{"formula": "substitutional aluminum on the silicon site in the vicinity of the polar-face 4H-SiC/SiO₂ interface", "case": "5.9 Å into the 4H-SiC from interface 1, the Si face, (0001), of 4H-SiC against SiO2, at a site bonded to 4 C", "xc": "hybrid DFT (HSE06)", "remark": "one site in one model; this method missed its lab check", "fixed-geometry 0 → -1 level above the valence-band edge of 4H-SiC [eV]": 1.19, "lattice relaxation energy following the vertical 0 → -1 transition [eV]": 0.63, "ΔQ (0/-1) [amu^½ Å]": 1.5}